| crystal | space group | case | theory | remark | result |
|---|---|---|---|---|---|
| NaAg3Ge2O6 | #1 | - | DFT-r2SCAN | - | bulk modulus B_0 64 GPa |
| Ni6IrSb (111) | #225 | - | DFT-r2SCAN | - | specific surface energy 1.5 J m-2 |
| TlCo2PtO6 | Cmcm | - | DFT-r2SCAN | - | modulus of rigidity (G) 33 GPa; modulus of elasticity 85 GPa |
| AgCu9Be5Si5Te20 | #82 | H in an interstitial position | the study of a defect (r2SCAN+rVV10, against HSE06's band edges) | - | defect formation energy at mid-gap under the most favorable growth conditions 1.37 eV |
| LuHfN2 | #166 | - | DFT-r2SCAN | - | E_surf for the lowest-energy termination of the most easily formed face 1.55 J m-2; work function of the most stable termination of the lowest-energy surface 1.73 eV |
| CsPd4Zn2As2 | P4/mmm | - | r2SCAN+rVV10 | - | D_calc 7.88 g/cc; formation energy ΔE_cp relative to the most competing phases 61 meV atom⁻¹; cohesive energy E_c 3.63 eV/atom; DOS at the Fermi level 0.40 per eV per atom |
| Ni16TlAl10P2 (001) | #123 | spin-restricted | DFT-r2SCAN | - | work function Φ 4.0 eV |
| Nb10O23 (201) | #12 | - | DFT-r2SCAN | - | specific surface energy 0.8 J m-2 |
| CdSiP2 | Pca21 | - | DFT-r2SCAN | - | mean atomic volume 21 Å^3/atom |
| Bi2O2Te | #139 | - | r2SCAN+rVV10 | - | modulus of rigidity (G) 39 GPa; modulus of elasticity 102 GPa |
| Ti7V2Sn2C7N | #156 | - | DFT-r2SCAN | the magnetic order is undecided | total magnetic moment per atom 0.0 Bohr magnetons per atom |
| zinc-blende AlP | F-43m | - | derived from a search for surface states (r2SCAN) | - | fraction of the bulk semilocal band gap retained at the surface 79 % |
| NiAs-type MgTe | #194 | H in an interstitial position | r2SCAN, against HSE06's band edges | - | defect donor level below the conduction band edge 0.26 eV; acceptor ionisation energy (E_A − E_V) 1.42 eV; deepest defect level measured from the nearest band edge 0.26 eV; defect formation energy of interstitial hydrogen in the +1 charge state for E_F at the top of the valence band 1.15 eV |
| PbCdAl2Hf9N6 | #156 | - | DFT-PBEsol | - | mean atomic volume 15 Å^3/atom |
| Ca36RhN11Te18 | #150 | - | HSEsol | - | mean atomic volume 25 Å^3/atom |
| Li7Zn4GaN6 | #21 | - | DFT-r2SCAN | - | mean atomic volume 9 Å^3/atom |
| ZnTiN2 | #4 | - | r2SCAN+rVV10 | - | D_calc 4.92 g/cc; formation energy ΔE_cp relative to the most competing phases 39 meV atom⁻¹; cohesive energy E_c 5.11 eV/atom |
| K2AgBi | #63 | - | r2SCAN+rVV10 | - | D_calc 4.72 g/cc; formation energy ΔE_cp relative to the most competing phases -17 meV atom⁻¹; cohesive energy E_c 2.29 eV/atom |
| SrCaRh4 | P-3m1 | - | DFT-r2SCAN | - | E_surf for the lowest-energy termination of the most easily formed face 0.80 J m-2; work function of the most stable termination of the lowest-energy surface 1.88 eV |
| Li8Cd4InSn2SbTe16 | #115 | - | DFT-HSE06 | - | calculated E_gap 0.7 eV |
| La5Cu3GaSi4BrF | R3m | - | r2SCAN+rVV10 | - | mean surface energy of the equilibrium morphology 0.70 J m-2; largest {hkl} Wulff area fraction 63 %; flatness of the equilibrium crystal habit 3.35; elongation ratio of the Wulff shape 1; ECS sphericity 0.72; formation energy E_f of 5 nm NPs -1.023 eV/atom |
| Ta3NbMn4Co8Sb8 | #5 | - | DFT-r2SCAN | - | enthalpy of formation -0.3 eV/atom |
| In4ZrSe2S6 | #160 | - | r2SCAN+rVV10 | - | calculated E_gap 1.3 eV |
| W3MoTe12O48 | #2 | - | r2SCANh | - | total magnetic moment per atom 0.0 Bohr magnetons per atom |